Computed values

ferroelectric orthorhombic HfO₂, oxygen interstitial next to hafnium-site titanium (Oᵢ–Ti_{Hf}), charge -1, spin 1/2, about C1 symmetry, nucleus: Hf with 8 O at 2.05 to 2.39 Å, 4.37 Å from the atom with the most spin / HSE06 hybrid DFT (remark: this charge is never the stable one; the electron may be partly the host's own; the isotropic part lacks core polarization) / isotropic ¹⁷⁷Hf hyperfine coupling a: 0.61 MHz / axial ¹⁷⁷Hf hyperfine coupling b (A∥ = a + 2b): 2.47 MHz